Simulation summary

At the r²SCAN shifted to the HSE06 gap level, Cs2F12Rh3Tl (R-3m) shows an onset of direct absorption at 1 per μm of 3.06 eV, a theoretical onset above band gap of 0.19 eV, an onset of direct absorption at 10 per μm of 3.71 eV, a direct absorption at 589 nm of 0.00 per μm and an efficiency of an ideal solar cell 0.5 μm thick by direct absorption of 4.1 %.

At the r2SCAN meta-GGA level, FeTe6Ti3 (R-3) shows an electrons per atom (filled shells, Fe 3d) of 6.6, a band centre from the Fermi level (filled shells, Fe 3d) of -3.69 eV, an electrons per atom (filled shells, Ti 3d) of 2.9, a band centre from the Fermi level (filled shells, Ti 3d) of -2.30 eV, an electrons per atom (filled shells, Te 5s) of 1.8 and a band centre from the Fermi level (filled shells, Te 5s) of -11.68 eV.

According to r2SCAN meta-GGA, Re2Sc3Si4 (C2/c) (remark: metallic, and in good metals electrons carry most of the heat) has a bulk over shear modulus of 1.74, a longitudinal sound speed of 6.16 km/s, a transverse sound speed of 3.52 km/s, a mean sound speed of 3.91 km/s, a Debye temperature of 460 K and a minimum lattice thermal conductivity of 1.1 W/(m K).

At the r2SCAN meta-GGA level, Pa5NpN6 (C2/m) shows a volume of 15.1 Å³/atom.

At the r2SCAN meta-GGA level, Ag4LaZn8 (I4/mmm) shows a volume of 17.3 Å³/atom.

According to r2SCAN meta-GGA, Co2IrRhSe8 (P2/m) has a states at Fermi level with spin-orbit coupling of 0.29 per eV per atom.

According to r2SCAN meta-GGA, Ir2Sc3Si4 (C2/m) has a mean interband ε2 from 800 to 2500 nm of 29.

According to r²SCAN+rVV10, Bi2Cs5Hg (C2/c) has an electrons per atom (filled shells, Cs 5p) of 6.0, a band centre from the valence band top (filled shells, Cs 5p) of -10.60 eV, an electrons per atom (filled shells, Hg 5d) of 10, a band centre from the valence band top (filled shells, Hg 5d) of -7.45 eV, an electrons per atom (filled shells, Bi 6s) of 1.9 and a band centre from the valence band top (filled shells, Bi 6s) of -10.23 eV.

According to r²SCAN+U, Br6CeCsLi2 (R-3) has an electrons per atom (filled shells, Cs 5p) of 6.0, a band centre from the valence band top (filled shells, Cs 5p) of -8.01 eV, an electrons per atom (filled shells, Ce 5d) of 1.6, an electrons per atom (filled shells, Ce 4f) of 1.2, a band centre from the valence band top (filled shells, Ce 4f) of -0.18 eV and an electrons per atom (filled shells, Br 4p) of 5.5.

According to r²SCAN+U, Mg3Ni3PdO8 (R-3m) has an electron density of states mass of 1.9 m_e, an effective density of conduction states at 300 K of 6.6e+19 per cm³, a distance to the next conduction band of its spin of 0.48 eV, a hole mass of 2.3 m_e, a hole density of states mass of 5.3 m_e and an effective density of valence states at 300 K of 3.1e+20 per cm³.

At the r2SCAN meta-GGA level, BNNiSr (P4/nmm) shows a colour CIELAB (L*) of 70, a colour CIELAB (a*) of 0.00, a colour CIELAB (b*) of 7 and a colour CIELAB (C*) of 7.

At the r2SCAN meta-GGA level, Mg2Mn3S8V (C2/m) shows a field gradient Vzz (Mg) of -0.54 ×10²¹ V/m², a field gradient's asymmetry (Mg) of 0.82, a quadrupole coupling size (Mg) of 2.62 MHz, a highest NQR line (Mg) of 0.714 MHz, a field gradient Vzz (V) of -5.78 ×10²¹ V/m² and a field gradient's asymmetry (V) of 0.63.

At the r2SCAN meta-GGA level, Ge4Ru2Y3 (C2/m) shows a reflectance (450 nm) of 45 %, a reflectance (550 nm) of 46 %, a reflectance (633 nm) of 46 % and a reflectance (650 nm) of 46 %.

According to r²SCAN+rVV10, orthorhombic ZnSb (Pbca) has an energy above hull of 0.0 meV/atom, a cohesive energy of 2.29 eV/atom, a density of 6.17 g/cm³ and a formation energy with spin-orbit coupling of -0.050 eV/atom. Experimentally, it has a density of 6.33 g/cm³ (300 K) and a formation enthalpy of -4.552 kcal/mol (298 K).

According to r2SCAN meta-GGA, Fe2IrPd (Pmmm) has an electrons per atom (filled shells, Fe 3d) of 6.5, a band centre from the Fermi level (filled shells, Fe 3d) of -3.74 eV, an electrons per atom (filled shells, Ir 5d) of 8.1, a band centre from the Fermi level (filled shells, Ir 5d) of -3.44 eV, an electrons per atom (filled shells, Pd 4d) of 9.3 and a band centre from the Fermi level (filled shells, Pd 4d) of -3.64 eV.

At the r2SCAN meta-GGA level, Ti4Mo3Rh (Pmmm) shows a bulk modulus of 188 GPa.

According to r²SCAN+rVV10, C13H11ClO3 (P21) has an elastic constant (C46) of -3.4 GPa.

According to r2SCAN meta-GGA, Ca3LiO6Ru (R-3c) has an electron density of states mass of 8.0 m_e, an effective density of conduction states at 300 K of 5.7e+20 per cm³, a distance to the next conduction band of its spin of 0.00 eV, a hole mass of 5.6 m_e, a hole density of states mass of 13 m_e and an effective density of valence states at 300 K of 1.1e+21 per cm³.

According to r2SCAN meta-GGA, GeHoSn (Cmcm) has an energy of formation of -0.67 eV/atom.

According to HSE06 hybrid DFT, Ba2BiPt4Sb3 (P-4m2) has a theoretical band gap with spin-orbit coupling of 0.00 eV.

At the r²SCAN+rVV10 level, C13H10INO4 (P-1) shows a volume of 10.5 Å³/atom.

At the r²SCAN+rVV10 shifted to the HSE06 gap level, CeK2NpTe4 (P2/m) shows a theoretical onset above band gap of 0.35 eV, an onset of direct absorption at 10 per μm of 2.88 eV, a direct absorption at 589 nm of 0.11 per μm and an efficiency of an ideal solar cell 0.5 μm thick by direct absorption of 15.1 %.

According to r2SCAN meta-GGA, Li2CaGeO4 (I-42m) has a quadrupole coupling size (Ca) of 1.71 MHz, a highest NQR line (Ca) of 0.367 MHz, a field gradient Vzz (Ge) of 1.58 ×10²¹ V/m², a field gradient's asymmetry (Ge) of 0.00, a quadrupole coupling size (Ge) of 7.47 MHz and a highest NQR line (Ge) of 1.25 MHz.

At the r2SCAN meta-GGA level, Ni3Si2Zn (P6/mmm) shows an electrons per atom (filled shells, Ni 3d) of 8.9, a band centre from the Fermi level (filled shells, Ni 3d) of -2.56 eV, an electrons per atom (filled shells, Zn 3d) of 10, a band centre from the Fermi level (filled shells, Zn 3d) of -7.10 eV, an electrons per atom (filled shells, Si 3p) of 3.0 and a band centre from the Fermi level (filled shells, Si 3p) of -4.41 eV.